{"compound": "Ge1 Hf1 Pd1", "space_group": "P-62m", "method": "HSE06", "theoretical band-gap energy (incl. SOC) [eV]": 0.00}
{"compound": "C1 Hf2 Sb1", "space_group": "R-3m", "system": "121Sb Mössbauer spectrum", "method": "r2SCAN", "isomer shift (IS) at the Sb site relative to InSb [mm/s]": 0.46, "eQV_zz(Sb) [mm/s]": 7.03, "Sb-site Vzz [×10²¹ V/m²]": -16.0, "asymmetry parameter of the electric field gradient at Sb": 0.00}